At the r2SCAN+rVV10 level, CoSe2 (space group No. 12) (external pressure of 9 GPa) shows an electronic density of states near the Fermi level (within about 0.2 eV) of 0.252 states/eV per atom.
According to PBEsol+SOC, VP2S6 (space group R3) has an electronic density of states near the Fermi level (within about 0.2 eV) of 0.563 states/eV per atom, a maximum spin magnetic moment on a single atom of 1.167 Bohr magnetons and a largest absolute orbital contribution to an atom's magnetic moment of 0.056 Bohr magnetons.